DFT results

tetragonal Pt6GaSi in I-42m | r²SCAN | ε1 at 633 nm 5.5 | ε″(633 nm) 28